DFT results

Task: estimate the r²SCAN result for TiRuNi2Ge2 (P4mm).
Answer: heat of formation -0.34 eV/atom

Q: What does PET-MAD-S 1.6+D3(BJ) (machine-learned potential) give for LiAgB2S4 (I-4) ([110], [001] shear strain component = +3.38%)?
A: The elastic strain energy is 2.516 meV atom⁻¹ and the shearing stress is 1.572 GPa.

Q: What does PET-OMat-S (machine-learned potential) give for HgSb2SeSCl2 (Cm) (under biaxial strain of -1% in the (100) plane) (remark: doubtful: it relaxed to a cell whose proportions differ from the given one's by over 8%)?
A: The elastic strain energy is 0.454 meV atom⁻¹ and the average of the two in-plane principal stresses (tension taken as positive) is -0.247 GPa.

Task: estimate the MACE-MPA-0 (machine-learned potential) result for Hg3Zn5S6Se2 (P3m1) (+0.8% biaxial strain in the (0001) plane).
Answer: cell volume per atom 23.6 Å³/atom